Calculated properties

Task: estimate the G₀W₀@r2SCAN + r2SCAN relaxation energies result for B_O in o-HfO2 (space group Pca21) (Wyckoff 4a site, coordinated by 3 Hf and 1 O, mean neighbour distance 2.21 Å) (remark: the host's gap may be too narrow; not converged with the cell's size; not checked against measurements).
Answer: (+3/+2) thermodynamic transition level above the valence band edge 4.02 eV, (0/-1) thermodynamic transition level above the valence band edge 4.34 eV and (-1/-3) thermodynamic transition level above the valence band edge 4.74 eV